non-crystalline In-Zn oxide of metal composition In:Zn = 5:1, O atom (neighbours In at 2.06 Å (which has 6 O), In at 2.09 Å (5 O), In at 2.11 Å (6 O); 2.67 Å from the defect) at an O vacancy with one H 3.7 Å away (charge -1; as H on metal; the missing O was bonded to 3 In; the metals nearest to the vacant site are In at 1.9 Å, In at 2.0 Å, In at 2.4 Å, In at 2.7 Å and Zn at 4.0 Å) / LAK ΔSCF on r2SCAN geometries (remark: not checked against measurements; a learned potential made the glass; the structure isn't a minimum in HSE06; it may ionize in a larger cell; metals trap two of the electrons, and in HSE06 such forms are almost never as stable as charge +1; without the cell's charged background, about 0.2 eV higher per unit of positive charge) / core-level O 1s binding-energy shift (relative to its element's mean in the defect-free film) -0.95 eV